DFT results

formula & space group & system & functional & result \\
\hline
monoclinic CoNiCuAl3 & Pm & - & WC & D(E) averaged from about 0.4 eV below to about 0.4 eV above EF 0.421 states/eV per atom; spin polarization near EF -5.10 %; largest local magnetic moment (spin contribution) 0.424 μB \\
Hf6S10TeSe & - & two-dimensional crystal, biaxial in-plane strain ε = +2% & GLLB-SC & calculated bandgap energy 1.8 eV \\